{"formula": "B-Ta2O5", "case": "nitrogen on the oxygen site (N_O), 8f Wyckoff site, 2 Ta neighbours, mean distance 1.92 Å", "xc": "HSE", "remark": "this charge state isn't settled", "distance from the N atom to its nearest neighbour, O (charge +4) [Å]": 1.29, "displacement of the N atom from the lattice site (charge +4) [Å]": 1.93}
{"formula": "trigonal YOF", "case": "nitrogen on the oxygen site (N_O)", "xc": "DD-RSH-CAM", "remark": "this charge state isn't settled", "distance from the N atom to its nearest neighbour, O (charge +5) [Å]": 1.21, "displacement of the N atom from the lattice site (charge +5) [Å]": 1.37, "distance from the N atom to its nearest neighbour, O (charge +4) [Å]": 1.30, "displacement of the N atom from the lattice site (charge +4) [Å]": 2.48, "distance from the N atom to its nearest neighbour, O (charge +2) [Å]": 1.38, "displacement of the N atom from the lattice site (charge +2) [Å]": 0.49}